DFT results

Formula; Symmetry; Case; Functional; Remark; Activation energy of diffusion with equilibrium vacancies (Sc-rich) [eV]; Activation energy of diffusion with equilibrium vacancies (Al-rich) [eV]
ScAl; Pm-3m; Ni diffusion via vacancies, Sc-substitutional, in a pair with V_Sc, rich limits at Δμi = 0 or zero vacancy formation energy, whichever is reached first, without other compounds; RPBE on r²SCAN geometries; "the same calculation in r2SCAN missed its lab check; the whole cell distorts, so it may depend on the cell's size; may not be converged with the cell's size; an upper bound; diffusion in real samples may be far faster"; 2.52; 1.65